{"formula": "ilmenite MgSnO₃", "case": "at 2.5 GPa", "xc": "DFT-LDA", "CBM effective mass [m_e]": 0.29}
{"formula": "cubic Lu₂ZnS₄", "sg": "#227", "xc": "DFT (PBE)", "CBM effective mass [m_e]": 0.22}
{"formula": "tetragonal PbSnBr₄", "sg": "#129", "xc": "DFT-LDA", "CBM effective mass [m_e]": 0.34}
{"formula": "BaCaF2Cl2", "sg": "R-3m", "case": "at 4 GPa", "xc": "DFT (PBE)", "CBM effective mass [m_e]": 0.93}
{"formula": "monoclinic Al₂PAs", "sg": "#8", "case": "at 1.5 GPa", "xc": "DFT (PBEsol)", "remark": "doubtful", "CBM effective mass [m_e]": 0.31}
{"formula": "tetragonal BaCdAsF", "sg": "#129", "case": "+3% strain along [001], no Poisson relaxation", "xc": "DFT-LDA", "CBM effective mass [m_e]": 0.24}
{"formula": "trigonal B₆PSb₅", "sg": "#156", "xc": "DFT-LDA", "CBM effective mass [m_e]": 0.38}
{"formula": "monoclinic MgZnSi₂N₄", "sg": "#7", "case": "at 10 GPa", "xc": "DFT-LDA", "CBM effective mass [m_e]": 0.38}
{"formula": "monoclinic LiYO₂", "sg": "#14", "xc": "GLLB-SC", "CBM effective mass [m_e]": 0.53}
{"formula": "tetragonal PbHfO₂S", "sg": "#123", "xc": "optB88-vdW", "CBM effective mass [m_e]": 0.19}
{"formula": "β-Pb3P2O8", "sg": "R-3m", "case": "+3% biaxial strain in the (11-20) plane, other dimensions held", "xc": "rev-vdW-DF2", "CBM effective mass [m_e]": 0.58}
{"formula": "trigonal GeSi₇C₈", "sg": "#156", "xc": "DFT (PBEsol)", "CBM effective mass [m_e]": 0.35}
{"formula": "MgCd2Se2Te", "sg": "P3m1", "xc": "GLLB-SC", "CBM effective mass [m_e]": 0.13}
{"formula": "monoclinic Si₃Se₂O₄", "sg": "#5", "xc": "WC", "CBM effective mass [m_e]": 0.57}
{"formula": "tetragonal Mg₂STe", "sg": "#123", "xc": "DFT (PBE)", "CBM effective mass [m_e]": 0.26}
{"formula": "cubic K2PtBr6", "sg": "Fm-3m", "xc": "DFT (PBEsol)", "CBM effective mass [m_e]": 0.41}
{"formula": "tetragonal CdPbO₂", "sg": "#99", "case": "at 6 GPa", "xc": "rev-vdW-DF2", "remark": "doubtful", "CBM effective mass [m_e]": 0.58}
{"formula": "Cd4HfSnO8", "sg": "P2/m", "case": "at 7.5 GPa", "xc": "DFT (PBE)", "CBM effective mass [m_e]": 0.19}
{"formula": "orthorhombic Pb₂ZrTiO₆", "sg": "#25", "case": "-1.2% biaxial strain parallel to (010)", "xc": "r²SCAN+rVV10", "remark": "doubtful", "CBM effective mass [m_e]": 1.21}
{"formula": "InLiH2F2", "sg": "R3m", "xc": "mBJ", "CBM effective mass [m_e]": 0.76}
{"formula": "orthorhombic MgZn₃O₄", "sg": "#25", "xc": "DFT (PBE)", "CBM effective mass [m_e]": 0.20}
{"formula": "monoclinic Sc₄AlGaN₆", "sg": "#5", "xc": "r2SCAN meta-GGA", "remark": "doubtful", "CBM effective mass [m_e]": 0.38}
{"formula": "tetragonal AlNbO₄", "sg": "#115", "case": "at 5 GPa", "xc": "DFT (PBE)", "remark": "doubtful", "CBM effective mass [m_e]": 0.70}
{"formula": "bronze-phase TiO₂", "case": "-1% axial strain in the [010] direction", "xc": "DFT (PBEsol)", "CBM effective mass [m_e]": 1.95, "measured": "unstrained TiO2 (anatase, I41/amd): electron mass 1 m_e (single crystal)"}